First-principles data

r²SCAN run on orthorhombic FeCo2B (space group Pna21, #33) finished: net magnetic moment μ = 1.32 μB/atom
HSE run on MnPd5As (space group P4/mmm), neutral Pd vacancy (11-fold site), 28-atom cell, from the pure elements (remark: doubtful: it includes the strain energy of another functional's geometry) finished: ΔEf = 1.62 eV
GGA-PBEsol run on trigonal PtPd2Te3Se3 (space group P3m1, #156) finished: electronic density of states near the Fermi level (within about 0.4 eV) = 0.426 states/eV per atom
GGA-PBEsol run on Ga3As2Sb (space group P-4m2), neutral Ga-on-As antisite (site 1 of 3), 24-atom cell, from the pure elements finished: ΔEf = 1.46 eV
LDA run on La16Sb4Se11S (space group Fmm2) finished: electronic density of states near the Fermi level (within about 0.4 eV) = 0.501 states/eV per atom
r²SCAN run on MnRhTe, thin film exposing the (110) face, about 11 Å thick (on the ordered crystal's own axes), with Ni for the outermost Mn finished: electron work function = 4.55 eV
EV93 run on hexagonal PtAs (space group P63/mmc, #194), (10-10) face, 10.1 Å film (remark: doubtful) finished: electronic density of states near the Fermi level (within about 0.2 eV) = 0.566 states/eV per atom
SCAN+rVV10 run on rhombohedral perovskite LaCuO3 finished: electronic density of states near the Fermi level (within about 0.4 eV) = 0.243 states/eV per atom
GGA-PBEsol run on trigonal Na3ScBr6 (space group P-31c, #163), (0001) face, 6.5 Å film finished: average nearest-neighbour interatomic distance = 2.694 angstrom, z_max − z_min of the slab's atomic positions = 3.991 angstrom, closest atom–atom distance = 2.643 angstrom
r²SCAN run on tetragonal LiCa2NTe (space group P4/mmm, #123), neutral V_Te, 30-atom cell finished: mean outward NN displacement Δr around the defect = -0.034 angstrom, largest displacement of a host atom = 0.061 angstrom
v2-sregTM run on RuGaO4, thin film exposing the (001) face, about 8 Å thick ({101} on the underlying tetragonal axes), with Se for the outermost O finished: electronic density of states near the Fermi level (within about 0.2 eV) = 0.411 states/eV per atom
LAK run on cubic B4AsP3 (space group P-43m, #215) finished: CBM effective mass = 0.32 mₑ
HSE12 run on monoclinic Sr4GaBi (space group C2/c, #15) finished: electronic density of states near the Fermi level (within about 0.4 eV) = 0.458 states/eV per atom
HSE run on W2Ir3Co3 (space group P-6m2), Rh substituting for Ir, 11.1% Rh finished: electronic density of states near the Fermi level (within about 0.4 eV) = 0.290 states/eV per atom, DOS spin polarization near EF = -6.97 %, net spin magnetisation per cell = 12.43 μ_B, largest local magnetic moment (spin contribution) = 1.772 μ_B
GGA-PBEsol run on cubic YPtPdIn (space group F-43m, #216), (110) face, 9.5 Å film finished: electronic density of states near the Fermi level (within about 0.2 eV) = 0.526 states/eV per atom
PET-MAD-S 1.6 (machine-learned potential) run on V3Pd6CuAg2 (space group Cmmm) finished: average volume per atom = 14.6 Å³/atom
HSE03 run on trigonal Sr2Ni3 (space group P-3m1, #164), (10-10) face, 7.0 Å film finished: electronic density of states near the Fermi level (within about 0.2 eV) = 0.541 states/eV per atom, DOS spin polarization near EF = -16.47 %, largest local magnetic moment (spin contribution) = 0.933 μ_B
r²SCAN run on chalcopyrite AgGaS2 (space group I-42d), Ti substituting for Ag, 1 in 8 (remark: doubtful: the moment doesn't fit the electron count, so bands are partly filled on this k-mesh) finished: theoretical widest DOS gap near the Fermi level EF = 1.071 eV, theoretical highest occupied to lowest unoccupied eigenvalue gap = 0.000 eV; vs measured: undoped AgGaS2 (chalcopyrite, I-42d): band gap 2.68 eV
LDA run on Ba8Pt3S (space group R-3m), Sr substituting for Ba (next to 2 Pt and 1 S), 12.5% Sr finished: electronic density of states near the Fermi level (within about 0.4 eV) = 0.712 states/eV per atom
AM05 run on tetragonal Mn2AlSi (space group I4/mmm, #139), (100) face, 3.7 Å film (remark: doubtful) finished: electronic density of states near the Fermi level (within about 0.2 eV) = 1.036 states/eV per atom, DOS spin polarization near EF = -40.55 %
SOGGA run on ZrPtPd2 (space group Cmcm), (001) surface, 9.2 Å film (remark: doubtful: it includes the strain energy of another functional's geometry) finished: surface energy per unit area = 1.94 J/m²
r²SCAN+rVV10 run on Ga5AlN4As2 (space group Cm), neutral Ga vacancy (site 5 of 5), 36-atom cell, from the pure elements finished: ΔEf = 3.47 eV
r²SCAN+D3(BJ) run on orthorhombic lanthanum orthotantalate, Cd_Ta, 1 in 4 finished: substitution energy = 12.16 eV
r²SCAN run on tetragonal BeZnS2 (space group P-4m2, #115) finished: unit-cell edge length a = 3.609 angstrom, c-axis lattice parameter = 5.189 angstrom
r²SCAN+rVV10 run on Ti2In5 (space group P4/mbm), (100) surface, 9.9 Å film finished: electron work function = 3.94 eV
HSE03 run on monoclinic Hf6ZrCN6 (space group Cm, #8), O_N (site 2 of 6), 1 in 18 finished: electronic density of states near the Fermi level (within about 0.4 eV) = 0.245 states/eV per atom
HSE run on hexagonal Nb3MnSe6 (space group P6322, #182), Sb_Nb (site 2 of 2), 1 in 12 (remark: doubtful: the average over energy may be far from the value at the Fermi level itself, and can even change the other way) finished: DOS spin polarization near EF = 36.98 %
LDA run on trigonal In3Ga3As2Sb4 (space group P3m1, #156), neutral V_Ga (site 3 of 3), 36-atom cell (remark: doubtful) finished: net spin magnetisation per cell = 0.362 μ_B, largest local magnetic moment (spin contribution) = 0.081 μ_B
r²SCAN run on trigonal Pd2NiTe6 (space group P-31m, #162), neutral V_Te, 27-atom cell finished: mean outward NN displacement Δr around the defect = 0.131 angstrom, largest displacement of a host atom = 0.268 angstrom
PBEsol+D3(BJ) run on monoclinic CdZn5O6 (space group Cm, #8), neutral V_O (site 6 of 6), 24-atom cell, from the pure elements (remark: doubtful: it includes the strain energy of another functional's geometry) finished: ΔEf = 4.56 eV
r²SCAN+SOC run on rhombohedral Hf2ZnC (space group R-3m, #166), neutral V_C, 28-atom cell finished: electronic density of states near the Fermi level (within about 0.4 eV) = 0.441 states/eV per atom
LDA run on orthorhombic Al2GaPAs2 (space group Imm2, #44), (010) face, 5.9 Å film finished: electron affinity (EA) = 5.07 eV